{"compound": "monoclinic TlGaSe2", "space_group": "C2/c", "method": "MS2", "theoretical least direct gap [eV]": 1.49}